Computed values

NiAl (CsCl prototype), Σ5 (210)[001] symmetric tilt GB, Zr on Ni site, replacing Ni at the most open boundary site, coverage of one solute atom per 0.73 nm² / r2SCAN (remark: not checked against measurements; a lower, rearranged form isn't counted) / segregation energy from a substitutional site in bulk NiAl (negative if bound): -0.94 eV